a-SiO2 with 4.1 surface OH sites per nm², band of the bend of OH bonded to Hf and Si (mixed with the torsion of OH bonded to Si; the lower in wavenumber of 2 such; one mode per cell) at the reacting site before the step O-H* + (O)2HfCl2* → (O)3HfCl* + HCl (earlier: HfCl4 binds at O-H and loses Cl as HCl, then the grafted group loses Cl as HCl to another O-H), cell covering 1.5 square nanometres by rev-vdW-DF2 (remark: not checked against measurements; one small patch, and a learned potential made the glass; less sure, as it couples to atoms that were held) → infrared intensity (per cell, field normal to the surface) 17 km/mol
H–Si(100)(2×1) with one Si–H bond per dimer atom, band of the rock of CH3 bonded to C (mixed with the rock of CH2 bonded to two C; rock of CH2 bonded to C and Si; the lower in wavenumber of 2 such; one mode per cell) at the reacting site after the step Si-H* + Si(nPr)(OMe)3 → Si-Si(nPr)(OMe)2* + MeOH, cell covering 1.2 square nanometres by r2SCAN+rVV10 (remark: not checked against measurements; this method's intensities are noisy on Si and Ge, and weak ones by twofold or more; the product may have lower forms) → infrared intensity (per cell, field normal to the surface) 13 km/mol
β-Si3N4(0001) with 6.0 NH2 and 6.0 NH per nm², band of the Si-N stretch of NH2 bonded to Si (mixed with the motion of the slab's own bonds; one mode per cell) at the reacting site after the step N-H* + HfCp(NMe2)3 → N-Hf(C5H5)(NMe2)2* + HNMe2, 1.5 nm² cell by PBEsol (remark: not checked against measurements; the product may have lower forms; rough, from few k-points) → infrared intensity (per cell, summed over both in-plane directions) 130 km/mol